Calculated properties

the NaHgAsS4 (103) surface (space group #82) was studied in r2SCAN+rVV10, where its surface energy γ equals 0.36 J/m^2.

the In4AsP3 (102) surface (space group #121) was studied in r2SCAN+rVV10, where its surface energy γ equals 0.81 J/m^2.

Within DFT (r2SCAN), the MgCN2 (01-12) surface (space group #166) is found to have a surface energy γ of 0.55 J/m^2.

the Be2NiO3 (101) surface (space group #115) (spin polarization neglected) was studied in DFT (r2SCAN) (remark: may be polar), where its surface energy γ equals 1.58 J/m^2.